Calculated properties

compound  symmetry  theory  lowest optical phonon frequency at Γ (imaginary shown as negative) [cm⁻¹]
orthorhombic FeIrSe₃  Cmc2₁, No. 36  SevenNet-l3i5 (machine-learned potential)  55.21
TiAu6Al6  Immm  PET-OMat-S (machine-learned potential)  -65.63
monoclinic Zr₂PtCo  P2₁/m, No. 11  MACE-MPA-0 (machine-learned potential)  55.81
Au5Cu3  P4/mmm  HSE06  33.85